With LDA, we obtain for MgZrTiO5 [Amm2] (+4.5% shear strain between [100] and [010]) (remark: doubtful) an effective mass of electrons of 2.87 mₑ.